Computed values

| formula | symmetry | case | expt. | theory | remark | result |
|---|---|---|---|---|---|---|
| ordered Mg0.5Cd0.5S | P4/mmm | - | - | PBEsol | - | volume 18.7 Å³ per atom |
| Pb3Zr2HfO9 | Pm | - | - | PBEsol | - | mean distance from the Hf site to its 5 nearest neighbours 2.062 Å |
| ordered InP0.5Sb0.5 | R3m | shear strain of +4.5% between the [1-100] and [11-20] directions | - | vdW-DF | - | energy relative to the unstrained cell 4.389 meV/atom; shear stress 0.952 GPa |
| PrN (praseodymium nitride) | Fm-3m | - | - | MACE-MPA-0 (machine-learned potential) | - | longitudinal speed of sound in a polycrystal 6.079 km/s; transverse speed of sound in a polycrystal 3.591 km/s; elastic Debye temperature 454.6 K |
| TiCo | Pm-3m | under 4 GPa | - | PBEsol | doubtful | net moment 0.32 μB per atom |
| WReS4 | P-6m2 | - | - | LDA | - | density of states within about 0.2 eV of the Fermi level 0.586 states/eV per atom |
| BaMgTe2O7 | Ama2 | -3% uniaxial strain parallel to [100] | - | PBE | - | calculated smallest direct gap 2.002 eV |
| Sc3BTl | Pm-3m | - | - | PET-OMAD-S (machine-learned potential) | - | bulk modulus 74 GPa |
| GeSe (germanium selenide) | - | two-dimensional (2D) nanosheet, fixed GeS cell | - | optB88-vdW | doubtful: it relaxed to a cell whose proportions differ from the given one's by over 8% | lowest optical phonon at the zone centre (negative if imaginary) 59.39 cm⁻¹ |
| Cd4AgGaO6 | P2/m | - | - | PBE | - | volume 12.9 Å³ per atom |
| ScAlN2 | R-3m | +2% biaxial strain in the (0001) plane | - | CHGNet 0.3.0+D3(BJ) (machine-learned potential) | - | energy relative to the unstrained cell 8.002 meV/atom; mean in-plane stress, positive in tension 6.563 GPa |
| MgCd3Zn3O7 | Cm | - | - | PBE | - | volume 14.1 Å³ per atom |
| cubic diamond (carbon) | - | - | highest zone-centre phonon 1332 cm⁻¹ (diamond, single crystal, T2g, Raman) | r2SCAN+rVV10 | without LO-TO splitting | top optical phonon 1326 cm⁻¹ |
| Ni11Ge2Te4 | P4mm | - | - | vdW-DF2 | - | density of states within about 0.4 eV of the Fermi level 0.724 states/eV per atom |
| SiSe2 (silicon diselenide) | I-42d | - | - | PBE | - | shear modulus (Hill average) 14.34 GPa; Young's modulus (Hill average) 34.49 GPa; elastic constant C11 38.74 GPa; elastic constant C12 -1.58 GPa; elastic constant C13 17.77 GPa |
| KRbY2Cd2As4 | Cm | - | - | PET-OMAD-S+D3(BJ) (machine-learned potential) | - | volume 25.2 Å³ per atom |